DFT results

| crystal | space group | method | remark | formation energy [eV per atom] |
|---|---|---|---|---|
| Li<sub>4</sub>CdN<sub>2</sub> | #12 | LDA | doubtful: it includes the strain energy of another functional's geometry | -0.48 |
| C<sub>26</sub>H<sub>12</sub>Se<sub>8</sub> | #2 | rVV10 | - | 0.17 |
| Pd<sub>6</sub>BiTe<sub>2</sub> | #107 | r²SCAN | - | -0.31 |
| YPt<sub>5</sub>As | #123 | OFR2 | - | -0.73 |
| SrNi<sub>3</sub>O<sub>4</sub> | #65 | WC | doubtful: it includes the strain energy of another functional's geometry | -1.26 |
| Fe5Ni6Ge | Immm | PET-OMat-S (machine-learned potential) | - | -0.10 |
| MnCo3 | P4/mmm | PBEsol | - | 0.08 |
| ordered YNi<sub>4</sub>Si<sub>0.5</sub>Ge<sub>0.5</sub> | #71 | r²SCAN | - | -0.55 |
| MgPb<sub>3</sub>Sn<sub>2</sub>Te<sub>6</sub> | #156 | vdW-DF2 | - | -0.46 |
| CdHg<sub>2</sub>Te<sub>3</sub> | #22 | optPBE-vdW | doubtful: it includes the strain energy of another functional's geometry | -0.02 |
| trigonal WMoAs2Br2 | P3m1 | rev-vdW-DF2 | - | -0.20 |
| Ag<sub>6</sub>SeO<sub>6</sub> | #148 | SevenNet-0 (machine-learned potential) | doubtful: it relaxed to a cell whose proportions differ from the given one's by over 8% | -0.25 |
| Ir<sub>3</sub>Co<sub>4</sub>Rh | #99 | r²SCAN | doubtful | 0.03 |
| ordered FeAl<sub>1.5</sub>Ga<sub>0.5</sub> | #227 | SevenNet-l3i5 (machine-learned potential) | - | -0.31 |
| SrLaAlO<sub>4</sub> | #107 | LDA | doubtful: it includes the strain energy of another functional's geometry | -3.52 |
| Ti<sub>2</sub>Si<sub>2</sub>CrC<sub>5</sub> | #156 | r²SCAN | - | -0.10 |
| ordered Mg<sub>0.25</sub>Hg<sub>0.75</sub>S<sub>0.5</sub>Se<sub>0.5</sub> | #42 | HSE06 | - | -0.55 |
| Sc5In4Ga | P4/mmm | optB88-vdW | doubtful: it includes the strain energy of another functional's geometry | -0.47 |
| Sr<sub>2</sub>HfSbO<sub>6</sub> | #14 | MACE-MPA-0 (machine-learned potential) | - | -2.83 |
| W4Al3 | I4/mmm | RPA@r2SCAN | - | -0.05 |
| Li<sub>2</sub>CaGeSe<sub>4</sub> | #121 | HSE06 | - | -1.21 |
| Mn5Ni | P-62m | PBEsol | - | -0.04 |
| Hf<sub>3</sub>Co | #63 | r²SCAN | - | -0.16 |
| Ti<sub>3</sub>NbRu<sub>2</sub> | #123 | r²SCAN | - | -0.56 |